Simulation summary

crystal	case	theory	remark	formation energy of the initial state from the neutral dangling bond and gas-phase H₂S [eV]	transition-state energy relative to the isolated neutral dangling bond and gas-phase H₂S [eV]	EFS relative to neutral DB + H₂S(g) [eV]
O_3≡Si• defect near the SiO₂/Si(001) interface (model 3)	3.6 Å into the amorphous SiO2 from interface 2, total charge 0, reaction: Si• + H2S → Si-SH + H	HSE06	one path at one site in one model; not checked against measurements	0.07	0.26	0.16